DFT results

Zr6GaSb2 (P-62m)
functional: r2SCAN meta-GGA
zz component of the Ga electric-field-gradient tensor in its principal axis system: -5.98 ×10²¹ V/m²
Ga quadrupolar asymmetry parameter ηQ: 0.00
modulus of the gallium nuclear quadrupole coupling e²Qq/h: 24.7 MHz
highest pure quadrupole resonance frequency of gallium: 12.4 MHz
zz component of the Sb electric-field-gradient tensor in its principal axis system: 3.32 ×10²¹ V/m²
Sb quadrupolar asymmetry parameter ηQ: 0.00

MoW3V6 (P2_1/m)
functional: r2SCAN meta-GGA
net spin moment μS from a spin-orbit calculation: 1.68 μB per formula unit

BaPd2Se4 (P21/m)
functional: r2SCAN+rVV10
zz component of the Ba electric-field-gradient tensor in its principal axis system: -3.61 ×10²¹ V/m²
Ba quadrupolar asymmetry parameter ηQ: 0.09
modulus of the barium nuclear quadrupole coupling e²Qq/h: 20.6 MHz
highest pure quadrupole resonance frequency of barium: 10.3 MHz

PtLa4PTe2 (P2/m)
functional: r2SCAN+rVV10
unscreened Drude plasma frequency ħω_p: 2.25 eV
smallest principal value of unscreened ħω_p: 1.73 eV
first (lowest) plasmon energy: 13.89 eV
total solar absorptance of an opaque surface: 66 %
visible light transmittance of a 10 nm film: 57 %
hyperbolic spectral bandwidth Δ(ħω): 0.00 eV

SnCuPt2 (P4/mmm)
functional: r2SCAN meta-GGA
average volume per atom: 16 Å3/atom

SnRhRuNb (I-4m2), 99Ru Mössbauer spectrum
functional: r2SCAN meta-GGA
isomer shift at Ru nuclei with respect to a metallic Ru absorber: -0.42 mm/s
ruthenium nuclear quadrupole coupling e²Qq: -0.23 mm/s
zz component of the Ru electric-field-gradient tensor in its principal axis system: -2.99 ×10²¹ V/m²
Ru quadrupolar asymmetry parameter ηQ: 0.00

Ni3Na4Sb2O10 (C2/m)
functional: r2SCAN+U shifted to the HSE06 gap
refractive index along c* at a wavelength of 589 nm: 1.79
index of refraction for b-polarized light (589 nm): 1.90
refractive index n along [100] at λ = 589 nm: 1.91

Mg3Mo2O11Se (P-1)
functional: r2SCAN meta-GGA
calculated min. direct gap: 3.12 eV

Sn4Ni4La3 (Immm)
functional: r2SCAN meta-GGA
mean atoms-in-molecules (AIM) basin volume for La: 23.4 Å³
mean atoms-in-molecules (AIM) basin volume for Ni: 18.5 Å³
mean atoms-in-molecules (AIM) basin volume for Sn: 26.6 Å³

AuSb2 (Cmcm)
functional: r2SCAN+rVV10
interband part of Im ε(ω) at a photon energy of 0.5 eV: 156
interband part of Im ε(ω) at a photon energy of 0.75 eV: 113
interband part of Im ε(ω) at a photon energy of 1 eV: 82
interband part of Im ε(ω) at a photon energy of 1.25 eV: 57
interband part of Im ε(ω) at a photon energy of 1.5 eV: 37
interband part of Im ε(ω) at a photon energy of 2 eV: 18

CuGdSrTeS2 (Cmcm)
functional: r2SCAN+rVV10 shifted to the HSE06 gap
refractive index extrapolated to infinite wavelength: 2.54
ε_inf: 6.47
n(589 nm): 2.79
optical anisotropy Δn in the long-wavelength limit: 0.114
birefringence Δn at 589 nm: 0.188
photon energy at which the direct absorption coefficient reaches 1 μm⁻¹: 2.45 eV

Pd8NbTi2 (C2/m)
functional: r2SCAN meta-GGA
average imaginary part of the interband relative permittivity (800–2500 nm): 38

tantalum pentoxide (Cm)
functional: r2SCAN meta-GGA
linear pressure coefficient of Eg: 22.6 meV/GPa
calculated slope of Eg versus the natural logarithm of volume: -3.31 eV
calculated logarithmic volume derivative of the minimum direct bandgap: -3.43 eV
bulk modulus B: 147 GPa

Zr5MgSb3 (P6_3/mcm)
functional: r2SCAN meta-GGA
Bader partial charge averaged over Mg sites: 1.08 e
Bader partial charge averaged over Zr sites: 0.84 e
Bader partial charge averaged over Sb sites: -1.64 e

Ag5Au4Al2 (P2/m)
functional: r2SCAN meta-GGA
heat of formation: -0.1 eV/atom

Sc4MgPd3 (P4/mmm)
functional: r2SCAN meta-GGA
zz component of the Sc electric-field-gradient tensor in its principal axis system: 0.67 ×10²¹ V/m²
Sc quadrupolar asymmetry parameter ηQ: 1
modulus of the scandium nuclear quadrupole coupling e²Qq/h: 3.55 MHz
highest pure quadrupole resonance frequency of scandium: 0.679 MHz
zz component of the Mg electric-field-gradient tensor in its principal axis system: 0.01 ×10²¹ V/m²